DFT results

Zr2ScIr6Co3 in C2/m; BEEF-vdW; density of electronic states g(E) within roughly 0.4 eV on either side of the Fermi level 1.149 states/eV per atom; spin polarisation in the vicinity of the Fermi level -14.07 %; highest spin magnetic moment among all atomic sites 0.486 μB
monoclinic YAg<sub>9</sub>Bi<sub>2</sub> in C2/m, neutral Y-on-Ag antisite defect (Y<sub>Ag</sub>) (site 1 of 3), periodic cell with 36 atoms; HISS; density of electronic states g(E) within roughly 0.4 eV on either side of the Fermi level 0.372 states/eV per atom
tetragonal La<sub>3</sub>ScZn<sub>4</sub> in P4/mmm, Zr at the Sc position (Zr<sub>Sc</sub>), 1/4 substitution; TM; density of electronic states g(E) within roughly 0.4 eV on either side of the Fermi level 0.980 states/eV per atom
VCr5 in Cmmm, neutral Cr vacancy (next to 4 Cr and 4 V), 24-atom cell; mTASK; density of electronic states g(E) within roughly 0.4 eV on either side of the Fermi level 0.616 states/eV per atom
monoclinic Au<sub>4</sub>Ag<sub>2</sub>Li<sub>2</sub>Cd in C2/m; r2SCAN; density of electronic states g(E) within roughly 0.4 eV on either side of the Fermi level 0.252 states/eV per atom; energy relative to the composition-weighted average of Au<sub>4</sub>Ag<sub>2</sub>Li<sub>3</sub> and Au<sub>4</sub>Ag<sub>2</sub>Cd<sub>3</sub> in their C2/m forms -11.51 meV/atom
tetragonal Hf<sub>4</sub>RhCu in P4/mmm; HSE06; density of electronic states g(E) within roughly 0.4 eV on either side of the Fermi level 0.493 states/eV per atom
MnRu7Si4 in Cm, middle pair; PBEsol; density of electronic states g(E) within roughly 0.4 eV on either side of the Fermi level 0.771 states/eV per atom; spin polarisation in the vicinity of the Fermi level 0.80 %; total magnetic moment per cell 4.888 μB; highest spin magnetic moment among all atomic sites 2.517 μB; pair binding energy (negative = bound) -0.074 eV
trigonal Ti<sub>2</sub>NbRu<sub>6</sub>Al<sub>3</sub> in P-3m1; PBEsol; density of electronic states g(E) within roughly 0.4 eV on either side of the Fermi level 0.679 states/eV per atom
trigonal Co<sub>5</sub>Pd in P-3m1; BEEF-vdW; density of electronic states g(E) within roughly 0.4 eV on either side of the Fermi level 1.017 states/eV per atom; spin polarisation in the vicinity of the Fermi level -65.54 %; highest spin magnetic moment among all atomic sites 1.811 μB
tetragonal Ta<sub>2</sub>Ru<sub>3</sub>In in P4/mmm, neutral Ta vacancy (V<sub>Ta</sub>), periodic cell with 24 atoms; PBEsol; density of electronic states g(E) within roughly 0.4 eV on either side of the Fermi level 0.283 states/eV per atom
monoclinic Sc<sub>4</sub>GeCBi in P2<sub>1</sub>/m; HSE06; density of electronic states g(E) within roughly 0.4 eV on either side of the Fermi level 0.504 states/eV per atom
Ge2SiC in R3m, Ga substituting for Si (next to 3 C and 1 Si), 25% Ga; r2SCAN; density of electronic states g(E) within roughly 0.4 eV on either side of the Fermi level 0.145 states/eV per atom
Mo5Ge3C in P63/mcm, Pb substituting for Mo (8-fold site), 1 in 20; HISS; density of electronic states g(E) within roughly 0.4 eV on either side of the Fermi level 0.500 states/eV per atom
tetragonal Zr<sub>2</sub>Si (dizirconium silicide) in I4/mcm, Ag at the Si position (Ag<sub>Si</sub>), 1/8 substitution; MVS; density of electronic states g(E) within roughly 0.4 eV on either side of the Fermi level 0.592 states/eV per atom
trigonal Y<sub>3</sub>AuAl<sub>3</sub>Si<sub>2</sub> in P31m, neutral Au-on-Y antisite defect (Au<sub>Y</sub>), periodic cell with 54 atoms; r2SCAN+SOC; density of electronic states g(E) within roughly 0.4 eV on either side of the Fermi level 0.422 states/eV per atom
cubic Ni<sub>3</sub>PtCu<sub>12</sub> in Im-3m; r2SCAN; density of electronic states g(E) within roughly 0.4 eV on either side of the Fermi level 0.626 states/eV per atom; energy relative to the composition-weighted average of PtCu<sub>3</sub> and NiCu<sub>3</sub> in their Pm-3m forms 6.828 meV/atom
L12 Fe<sub>3</sub>Ga, Pd at the Fe position (Pd<sub>Fe</sub>), 1/24 substitution; PBEsol; density of electronic states g(E) within roughly 0.4 eV on either side of the Fermi level 0.693 states/eV per atom; spin polarisation in the vicinity of the Fermi level -23.58 %; total magnetic moment per cell 53.16 μB; highest spin magnetic moment among all atomic sites 2.421 μB
BaPtCu in P-6m2, neutral B interstitial, 24-atom cell; rMS-RPBEl; density of electronic states g(E) within roughly 0.4 eV on either side of the Fermi level 0.411 states/eV per atom
La2AsSe in P4/mmm, neutral Se interstitial, 32-atom cell; LDA; density of electronic states g(E) within roughly 0.4 eV on either side of the Fermi level 0.318 states/eV per atom
orthorhombic Ca<sub>7</sub>Pd<sub>2</sub>Au<sub>2</sub> in Imm2; HSE06; density of electronic states g(E) within roughly 0.4 eV on either side of the Fermi level 0.441 states/eV per atom
tetragonal TiIrCo<sub>2</sub> in P4/mmm, Hf at the Ti position (Hf<sub>Ti</sub>), 1/8 substitution; PBEsol; density of electronic states g(E) within roughly 0.4 eV on either side of the Fermi level 1.159 states/eV per atom
tetragonal Y<sub>2</sub>PtNiC in P4/mmm, neutral Ni vacancy (V<sub>Ni</sub>), periodic cell with 30 atoms; N12; density of electronic states g(E) within roughly 0.4 eV on either side of the Fermi level 0.550 states/eV per atom
orthorhombic ZrCoZn<sub>4</sub> in Pmma, neutral Co vacancy (V<sub>Co</sub>), periodic cell with 24 atoms; r2SCAN+rVV10; density of electronic states g(E) within roughly 0.4 eV on either side of the Fermi level 0.499 states/eV per atom
cubic MgScCu<sub>4</sub> in F-43m, Ag at the Mg position (Ag<sub>Mg</sub>), 25% Ag-doped; MS1; density of electronic states g(E) within roughly 0.4 eV on either side of the Fermi level 0.498 states/eV per atom
CsCl-type YIn, neutral Y-on-In antisite defect (Y<sub>In</sub>), periodic cell with 32 atoms; r2SCAN; density of electronic states g(E) within roughly 0.4 eV on either side of the Fermi level 0.707 states/eV per atom
NbRh3 in Pm-3m, Sb substituting for Nb, 11.1% Sb; r2SCAN; density of electronic states g(E) within roughly 0.4 eV on either side of the Fermi level 0.602 states/eV per atom
Sc3Cu2Ga9 in C2/m, Hf substituting for Sc (next to 2 Cu and 10 Ga), 1 in 6; HSE06; density of electronic states g(E) within roughly 0.4 eV on either side of the Fermi level 0.265 states/eV per atom
cubic Ni<sub>7</sub>Ge in Fm-3m, Si at the Ge position (Si<sub>Ge</sub>), 1/4 substitution; SOGGA11; density of electronic states g(E) within roughly 0.4 eV on either side of the Fermi level 1.485 states/eV per atom; spin polarisation in the vicinity of the Fermi level -37.94 %; total magnetic moment per cell 10.87 μB; highest spin magnetic moment among all atomic sites 0.588 μB
A15 V3Si in Pm-3n, Mg substituting for Si, 1 in 8; r2SCAN; density of electronic states g(E) within roughly 0.4 eV on either side of the Fermi level 1.154 states/eV per atom
hexagonal V<sub>3</sub>S<sub>4</sub> (trivanadium tetrasulfide) in P6<sub>3</sub>/m; rev-vdW-DF2; density of electronic states g(E) within roughly 0.4 eV on either side of the Fermi level 0.572 states/eV per atom
Y4PdGa12 in Im-3m; r2SCAN+D3(BJ); density of electronic states g(E) within roughly 0.4 eV on either side of the Fermi level 0.243 states/eV per atom
trigonal CoNi<sub>2</sub>Ga<sub>6</sub> in P-3m1; HSE06; density of electronic states g(E) within roughly 0.4 eV on either side of the Fermi level 0.367 states/eV per atom